First-principles data

| compound | symmetry | functional | result |
|---|---|---|---|
| FeCo2B | Pnma | r2SCAN | Fe 3d projected DOS at the Fermi level (states/eV per Fe atom) 0.50; Co 3d projected DOS at the Fermi level (states/eV per Co atom) 0.76; B 2p projected DOS at the Fermi level (states/eV per B atom) 0.17 |
| TaNiZn | P-62m | r2SCAN | Ta 5d projected DOS at the Fermi level (states/eV per Ta atom) 0.63; Ni 3d projected DOS at the Fermi level (states/eV per Ni atom) 0.50; Zn 3d projected DOS at the Fermi level (states/eV per Zn atom) 0.011 |
| Nb<sub>4</sub>Ru<sub>5</sub>Ir | P-1, No. 2 | r2SCAN | Nb 4d projected DOS at the Fermi level (states/eV per Nb atom) 0.50; Ru 4d projected DOS at the Fermi level (states/eV per Ru atom) 0.52; Ir 5d projected DOS at the Fermi level (states/eV per Ir atom) 0.38 |
| Sr<sub>2</sub>PtCu<sub>3</sub>As<sub>4</sub> | P-4m2, No. 115 | r2SCAN | Sr 4d projected DOS at the Fermi level (states/eV per Sr atom) 0.22; Pt 5d projected DOS at the Fermi level (states/eV per Pt atom) 0.56; Cu 3d projected DOS at the Fermi level (states/eV per Cu atom) 0.18; As 4s projected DOS at the Fermi level (states/eV per As atom) 0.033; As 4p projected DOS at the Fermi level (states/eV per As atom) 0.51 |
| CsCl-type YTl | Pm-3m | r2SCAN | Y 4d projected DOS at the Fermi level (states/eV per Y atom) 0.99; Tl 6s projected DOS at the Fermi level (states/eV per Tl atom) 0.061; Tl 6p projected DOS at the Fermi level (states/eV per Tl atom) 0.27 |
| CaNb<sub>6</sub>Sn<sub>6</sub> | P6/mmm, No. 191 | r2SCAN | Ca 3d projected DOS at the Fermi level (states/eV per Ca atom) 0.21; Nb 4d projected DOS at the Fermi level (states/eV per Nb atom) 0.59; Sn 5s projected DOS at the Fermi level (states/eV per Sn atom) 0.017; Sn 5p projected DOS at the Fermi level (states/eV per Sn atom) 0.15 |
| La<sub>3</sub>Ga<sub>5</sub>Al<sub>6</sub> | Pmmn, No. 59 | r2SCAN | La 5d projected DOS at the Fermi level (states/eV per La atom) 0.41; La 4f projected DOS at the Fermi level (states/eV per La atom) 0.11; Ga 4s projected DOS at the Fermi level (states/eV per Ga atom) 0.040; Ga 4p projected DOS at the Fermi level (states/eV per Ga atom) 0.24; Al 3p projected DOS at the Fermi level (states/eV per Al atom) 0.14 |
| VMo<sub>2</sub>B<sub>4</sub> | Immm, No. 71 | r2SCAN | V 3d projected DOS at the Fermi level (states/eV per V atom) 0.79; Mo 4d projected DOS at the Fermi level (states/eV per Mo atom) 0.63; B 2p projected DOS at the Fermi level (states/eV per B atom) 0.072 |